First-principles data

Task: estimate the HSE06 result for N substituting for C complexed with Be substituting for Si in 4H-silicon carbide in P6₃mc, #186 (4H polytype, charge 0, spin 1/2, on the hexagonal site of C and the hexagonal site of Si, about Cs symmetry, nucleus: Si with 4 C at 1.86 to 1.91 Å, 1.86 Å from the atom with the most spin, mean of 2 alike) (remark: the isotropic part lacks core polarization).
Answer: isotropic ²⁹Si hyperfine coupling a 25.5 MHz and axial ²⁹Si hyperfine coupling b (A∥ = a + 2b) -1.24 MHz